At the TASK level, W substituting for Hf near the interface of amorphous HfO₂ on single-layer WS₂ (2.3 Å into the amorphous HfO2 from interface 1, at a site bonded to 6 O) (remark: one site in one model; one charge is only metastable; not converged with the cell's size; the same calculation in HSE06 missed its lab check) shows a transition level above valence band of monolayer WS2 (+2/+1) of 2.79 eV.